r2SCAN on r2SCAN+rVV10 geometries predicts that a Hf atom (in Cl3Hf; bonded to 3 Cl, and to 3 O of the surface) of reacted HfCl4 (split into Cl3Hf (on Hf and O) and Cl (on Hf)) on surface-hydroxylated m-HfO$_{2}$(-111) (2.3 OH_t and 2.3 OH_br per nm²) (adsorbed at an areal density of 0.76/nm²) (remark: other products may be lower) has a ground-state q$_{Bader}$(Hf) of 2.49 e, a Bader charge on core-ionised Hf, counting the hole's positive charge of 2.55 e and an increase in the adsorbate's Bader electron population with the core hole (an overestimate of the charge transfer) of 0.47.

r2SCAN on r2SCAN+rVV10 geometries gives a Hf atom (in Cl3GeH2HfO3; bonded to O and 3 Cl, and to O of the surface) of the adsorbed product of the step Ge-O-H* + HfCl4 → Ge-O-HfCl3* + HCl (earlier: GeCl4 binds at O-H and loses Cl as HCl, then H2O replaces the grafted group's Cl with OH, releasing HCl (three times)) on α-cristobalite SiO$_{2}$ (101) with silanol number α$_{OH}$ = 4.9 nm⁻² (single silanols) (adsorbed at an areal density of 0.61/nm²) (remark: the product may have lower forms) a ground-state q$_{Bader}$(Hf) of 2.47 e, a Bader charge on core-ionised Hf, counting the hole's positive charge of 2.53 e and an increase in the adsorbate's Bader electron population with the core hole (an overestimate of the charge transfer) of 0.17.

r2SCAN predicts that hafnium in place of an ruthenium atom in amorphous Ru$_{50}$Ta$_{50}$ (arithmetic mean over sites) (remark: a learned potential made the glass) has a Bader charge of Hf of 1.25 e, a volume enclosed by the zero-flux surfaces around Hf of 13.2 Å3, a magnetic moment of Hf of 0.0 μ_B and a minimum interatomic distance to Hf of 2.58 Å.

r2SCAN on r2SCAN+rVV10 geometries gives a Hf atom (in F4Hf; bonded to 4 F, and to Cl of the surface) of reacted HfF4 (turned into ClF4Hf (with Cl from the slab, on Si)) on Cl–Si(100)(2×1) with one Si–Cl bond per dimer atom (adsorbed at an areal density of 0.85/nm²) (remark: other products may be lower) a ground-state q$_{Bader}$(Hf) of 2.63 e.

r2SCAN predicts that a Hf atom (bonded to 7 O at 2.03 to 2.25 Å; 5.3 Å into the monoclinic HfO2(010) from the electrode's outer plane) in a stack of Mo(110)/monoclinic HfO$_{2}$(010)/Mo(110) with an excess of 5.6 O atoms nm⁻² (remark: one small model of the interface) has a q$_{Bader}$(Hf) in the ground state of 2.72 e.

r2SCAN gives a vacancy of O next to interstitial H in HfZrO4 [Pc] (polar orthorhombic phase, Hf and Zr in alternate (001) planes, charge -3, on the O site with 2 Zr at 2.04 to 2.16 Å and 1 Hf at 2.13 Å, atom: Hf with 1 H at 2.04 Å and 6 O at 2.04 to 2.22 Å, 2.0 Å from the defect) a Hf Bader charge q (ground state) of 2.58 e and a Bader charge difference Δq of Hf (defective minus pristine crystal) of -0.08 e.